Calculated properties

cubic Co7Ga [Fm-3m, No. 225], neutral vacant Co site (next to 10 Co and 2 Ga), 32-site supercell | DFT (PBEsol) | mean outward displacement of first-shell atoms from the defect site -0.025 angstrom | maximum host-atom displacement 0.088 angstrom
monoclinic Al8PAs5Sb2 [Cm, No. 8], neutral vacant Al site (site 4 of 8), 32-site supercell | DFT (r2SCAN) | mean outward displacement of first-shell atoms from the defect site -0.219 angstrom | maximum host-atom displacement 0.645 angstrom
orthorhombic FeAg3F7 [Cmmm, No. 65], neutral vacant F site (4-fold site), 33-site supercell | DFT (r2SCAN) (remark: not the ground state) | mean outward displacement of first-shell atoms from the defect site 0.018 angstrom | maximum host-atom displacement 0.483 angstrom
tetragonal SrCuGe [P4/nmm, No. 129], neutral Sr on the Cu site, 24-site supercell | DFT (r2SCAN) | mean outward displacement of first-shell atoms from the defect site 0.316 angstrom | maximum host-atom displacement 0.327 angstrom
rhombohedral RbMg4Sb3 [R-3m, No. 166], neutral vacant Mg site (3-fold site), 32-site supercell | DFT (r2SCAN) | mean outward displacement of first-shell atoms from the defect site 0.058 angstrom | maximum host-atom displacement 0.124 angstrom
tetragonal Ti3TaCoAl5 [P4mm, No. 99], neutral Co on the Ti site (site 3 of 3), 40-site supercell | DFT (PBEsol) | mean outward displacement of first-shell atoms from the defect site -0.047 angstrom | maximum host-atom displacement 0.084 angstrom
monoclinic Ga4Al3N3P4 [Cm, No. 8], neutral vacant N site (next to 1 Al and 3 Ga), 42-site supercell | DFT (r2SCAN) | mean outward displacement of first-shell atoms from the defect site 0.107 angstrom | maximum host-atom displacement 0.609 angstrom
Mg3Y3PdCuAl [P3], neutral Pd-on-Y antisite, 27-atom cell | DFT (r2SCAN) | mean outward displacement of first-shell atoms from the defect site -0.155 angstrom | maximum host-atom displacement 0.495 angstrom
calcite-type iron borate, neutral vacant O site, 40-site supercell | DFT (PBEsol) | mean outward displacement of first-shell atoms from the defect site 0.584 angstrom | maximum host-atom displacement 0.588 angstrom
tetragonal Mn4CuAl5 [P4/mmm, No. 123], neutral Al on the Mn site (site 2 of 2), 40-site supercell | DFT (r2SCAN) | mean outward displacement of first-shell atoms from the defect site 0.054 angstrom | maximum host-atom displacement 0.099 angstrom
cubic Mg3AgIn [Pm-3m, No. 221], neutral vacant Mg site (14-fold site), 30-site supercell | DFT (r2SCAN) | mean outward displacement of first-shell atoms from the defect site -0.100 angstrom | maximum host-atom displacement 0.334 angstrom
tetragonal CaMg6ZnO8 [P4/mmm, No. 123], neutral vacant O site (next to 2 Ca, 2 Mg and 2 Zn), 32-site supercell | DFT (r2SCAN) | mean outward displacement of first-shell atoms from the defect site -0.012 angstrom | maximum host-atom displacement 0.084 angstrom
monoclinic Ga8TeSe3S4 [Pm, No. 6], neutral Ga on the Se site (site 2 of 3), 32-site supercell | r2SCAN+D3(BJ) | mean outward displacement of first-shell atoms from the defect site 0.071 angstrom | maximum host-atom displacement 0.141 angstrom
La2Ir4Sn3Ge [P-4m2], neutral Sn vacancy (4-fold site), 30-atom cell | DFT (r2SCAN) | mean outward displacement of first-shell atoms from the defect site -0.797 angstrom | maximum host-atom displacement 0.798 angstrom
hexagonal SrNi2Ge [P6_3/mmc, No. 194], neutral Ge on the Ni site, 32-site supercell | DFT (r2SCAN) | mean outward displacement of first-shell atoms from the defect site 0.006 angstrom | maximum host-atom displacement 0.211 angstrom
Ba4SrSn3O12 [Im-3m], neutral Sn vacancy, 40-atom cell | DFT (r2SCAN) | mean outward displacement of first-shell atoms from the defect site 0.124 angstrom | maximum host-atom displacement 0.160 angstrom